{"compound": "gaseous SnCl3(hfac)", "system": "name: trichloro(hexafluoroacetylacetonato)tin", "method": "binary-encounter-Bethe (BEB) theory on G0W0 levels//ωB97X-D3(BJ)", "remark": "not checked against measurements", "electron-impact ionization rate coefficient (Maxwellian electrons, kT = 2 eV) [m³/s]": 3.1e-16, "electron-impact ionization rate coefficient (Maxwellian electrons, kT = 3 eV) [m³/s]": 3.3e-15, "electron-impact ionization rate coefficient (Maxwellian electrons, kT = 5 eV) [m³/s]": 2.7e-14, "electron-impact ionization rate coefficient (Maxwellian electrons, kT = 10 eV) [m³/s]": 1.7e-13}
{"compound": "gaseous Co(CO)(NO)(CNMe)", "system": "name: carbonyl(methyl isocyanide)(nitrosyl)cobalt", "method": "binary-encounter-Bethe (BEB) theory on G0W0 levels//ωB97X-D3(BJ)", "remark": "not checked against measurements; spin-contaminated", "electron-impact ionization rate coefficient (Maxwellian electrons, kT = 2 eV) [m³/s]": 8.4e-16, "electron-impact ionization rate coefficient (Maxwellian electrons, kT = 3 eV) [m³/s]": 4.7e-15, "electron-impact ionization rate coefficient (Maxwellian electrons, kT = 5 eV) [m³/s]": 2.4e-14, "electron-impact ionization rate coefficient (Maxwellian electrons, kT = 10 eV) [m³/s]": 1.1e-13}
{"compound": "gaseous B(tBu)Cl2", "system": "name: (tert-butyl)dichloroborane", "method": "binary-encounter-Bethe (BEB) theory on G0W0 levels//ωB97X-D3(BJ)", "remark": "not checked against measurements", "electron-impact ionization rate coefficient (Maxwellian electrons, kT = 2 eV) [m³/s]": 2.9e-16, "electron-impact ionization rate coefficient (Maxwellian electrons, kT = 3 eV) [m³/s]": 3.1e-15, "electron-impact ionization rate coefficient (Maxwellian electrons, kT = 5 eV) [m³/s]": 2.3e-14, "electron-impact ionization rate coefficient (Maxwellian electrons, kT = 10 eV) [m³/s]": 1.3e-13}